Computed values

Compound  System  Theory  Remark  Result
O at the coincidence interface of Cu(111) with C-terminated 3C-SiC(-1-1-1)  most stable interstitial site, one solute atom per 0.72 nm², matched at 13:9 surface cells, rotated by 13.9°, SiC strained by -1.4% and -1.4%  r2SCAN  not checked against measurements; an idealized interface, with no sites tried inside the SiC  segregation energy relative to an interstitial site in bulk Cu (negative = favorable segregation) -0.51 eV
O at the Cu(111)/α-Al2O3(0001) coincidence interface with Al-terminated α-Al2O3  one impurity atom per 0.72 nm², near-coincidence match of 13:4 surface cells, in-plane rotation 13.9°, misfit accommodated by straining Al2O3 -4.2% and -4.2%  PBEsol  not checked against measurements; an idealized interface, with no sites tried inside the Al2O3; the cell's two interfaces act on each other across the thin layer  segregation energy at the most stable site, relative to an interstitial site in bulk Cu (negative = favorable segregation) -2.58 eV
O at the Σ13 (431)[-111] symmetric tilt grain boundary in fcc Cu  most stable interstitial site, one solute atom per 0.98 nm²  r2SCAN  this method missed its lab check  segregation energy relative to an interstitial site in bulk Cu (negative = favorable segregation) -1.06 eV
O solute atom at a CSL interface of Cu(111) and Ru(0001)  1 solute per 0.72 nm², 13:12 surface unit cell match, twist angle 16.1°, Ru strain -2.7% and -2.7%  RPBE  not checked against measurements; an idealized interface, with no sites tried inside the Ru  segregation energy at the most stable site, relative to an interstitial site in bulk Cu (negative = favorable segregation) -0.87 eV
C at the Cu(111)/TaN(0001) coincidence interface with N-terminated WC-type TaN  one impurity atom per 0.66 nm², near-coincidence match of 4:3 surface cells, in-plane rotation 30°, misfit accommodated by straining TaN -0.6% and -0.6%  RPBE  not checked against measurements; an idealized interface, with no sites tried inside the TaN  segregation energy at the most stable site, relative to an interstitial site in bulk Cu (negative = favorable segregation) -0.32 eV
C at the Cu(111)/N-terminated wurtzite AlN(000-1) coincidence interface  one impurity atom per 0.72 nm², near-coincidence match of 13:9 surface cells, in-plane rotation 13.9°, misfit accommodated by straining AlN -2.2% and -2.2%  RPBE  not checked against measurements; an idealized interface, with no sites tried inside the AlN  segregation energy at the most stable site, relative to an interstitial site in bulk Cu (negative = favorable segregation) -0.51 eV
Cu(111)/double-layer graphene coincidence interface containing H  1 solute per 0.66 nm², 12:13 surface-cell coincidence, twist 16.1°, graphene strain -1.5% and -1.5%  rev-vdW-DF2  not checked against measurements; an idealized interface, with no sites tried inside the graphene  segregation energy at the most stable site, relative to an interstitial site in bulk Cu (negative = favorable segregation) -0.61 eV
N at the coincidence interface of Cu(111) with Ti-terminated TiN(111)  one solute atom per 0.66 nm², matched at 4:3 surface cells, rotated by 30°, TiN strained by -2.4% and -2.4%  r2SCAN  not checked against measurements; an idealized interface, with no sites tried inside the TiN  segregation energy at the most stable site, relative to an interstitial site in bulk Cu (negative = favorable segregation) -3.12 eV